DFT results

Crystal, Space group, Case, Method, Remark, Result
Ge4Si2Ta3, C222, -, AM05, -, energy of formation -0.42 eV/atom
CdI4Li2, Cmmm, -, MACE-MPA-0 (machine-learned potential), -, volume 32.8 Å³/atom
Ge3Si2Sn5, Cm, -, HISS, -, theoretical smallest direct gap 0.751 eV
CsRbLi2Zn2S4, C2, -, r2SCAN, -, density 3.557 g/cm³; mean distance to the nearest neighbour 2.603 Å; lattice constant a 7.407 Å; lattice constant b 11.46 Å; lattice constant c 6.341 Å; β of the conventional cell 121.5 °
Sn2SSe, Cm, -, mBEEF, doubtful: the cell's symmetry or starting geometry may have kept it from a lower structure, volume 26.6 Å³/atom
GaKO2, I-42d, -, PBEsol, -, energy of formation -1.90 eV/atom
Sc3CuO6, P-1, +1.5% biaxial strain in the (010) plane, r²SCAN+D3(BJ)-ATM, doubtful, mean electronic relative permittivity 6.056; long-wavelength refractive index (mean over directions) 2.461
LaOs2Si2, I4/mmm, -, HSE06, -, volume 17.8 Å³/atom
Si2Sn3, Imm2, uniaxial strain ε = -1% along [010], SevenNet-l3i5 (machine-learned potential), -, volume 28.9 Å³/atom
TiSn3Te4S4, P2/m, -, LDA, doubtful: it includes the strain energy of another functional's geometry, energy of formation -0.40 eV/atom
half-Heusler MgPtSb, -, -, LDA, -, lowest optical phonon at the zone centre (negative if imaginary) 138.2 cm⁻¹
Ge2Nb, I4/mmm, -, BEEF-vdW, -, volume 16.6 Å³/atom
Ni4W, I4/mmm, same cell size and shape as WRh4, PBEsol, -, net moment 0.32 μB/atom
LuN3W, Ama2, -, PET-OMAD-S (machine-learned potential), without LO-TO splitting, top optical phonon 887 cm-1
MoTa5, Cmmm, -, PBEsol, -, lowest optical phonon at the zone centre (negative if imaginary) 93.30 cm⁻¹
SSe3Zn4, P3m1, -, PBEsol, -, volume 21.6 Å³/atom